DFT results

Boltzmann equation in the hybrid HSE06 predicts that aluminum antimonate (AlSbO<sub>4</sub>) in I4<sub>1</sub>md (temperature: 300) has an average lattice thermal conductivity at room temperature (HSE06) of 28.2 W/m-K, a κ<sub>L</sub> along the lowest-κ direction at room temperature (HSE06, BTE) of 26.85 W/m-K, a ratio of maximum to minimum directional lattice thermal conductivity at room temperature from the Boltzmann transport equation with HSE06 of 1.15, a HSE06 mean relative line width of the phonon modes at room temperature from the Peierls-Boltzmann equation of 0.77 % and a relative coherence contribution to the lattice thermal conductivity at room temperature (BTE, HSE06) of 1.86 %.
r2SCAN, with independent particles predicts that SnAs2S2 in R-3m has a film k at 193 nm of 2.55 and a n (film, λ = 193 nm) of 1.62.
r2SCAN predicts that Be<sub>6</sub>TiGe<sub>2</sub>O<sub>12</sub> in P-1 has a total magnetic moment per atom of 0.00 μB/atom.
r2SCAN predicts that ZnBe<sub>2</sub>Se<sub>2</sub>S in Imm2 has a total magnetic moment per atom of 0.00 μB/atom.
r2SCAN gives the (110) surface of Ir2As in Fm-3m an electron work function of 4.92 eV.
r2SCAN+rVV10 gives perovskite CaNbO<sub>3</sub> a largest principal plasma frequency of 4.24 eV.
r2SCAN predicts that ScAsS in P4/nmm has a shear modulus of 35 GPa and a Young's modulus of 91 GPa.
a photodiode's simulation (drift-diffusion from r2SCAN and HSE06, with an input set by hand) predicts that CuBS<sub>2</sub> in I-42d (wavelength: 355, thickness: 2000, diameter: 80, bias: 5, gap: HSE06, bands: semilocal, shift: 0.26) (remark: with an input set by hand) has a photodiode 3 dB bandwidth of 10.27 GHz, a QE (λ = 355 nm) of 26 %, an efficiency-bandwidth product of 2.69 GHz and a photodiode saturation current density of 1180.8 A/cm².
r2SCAN+U predicts that K<sub>5</sub>CuO<sub>2</sub>(O<sub>2</sub>) in C2/c has a V/N of 19.7 Å3/atom.
r2SCAN+rVV10 gives ordered HgAs<sub>0.5</sub>P<sub>1.5</sub> in Pc (temperature: 300) a lattice thermal conductivity κ<sub>L</sub> in the c direction at room temperature from the phonon BTE with the r2SCAN functional of 1.26 W/m-K.
r2SCAN predicts that Ge<sub>9</sub>O<sub>3</sub>N<sub>10</sub> in P2<sub>1</sub>/m has a bulk modulus of 116 GPa.
r2SCANh gives Bi<sub>3</sub>AlO<sub>6</sub> in Cmc2<sub>1</sub> a computed energy gap of 3.80 eV.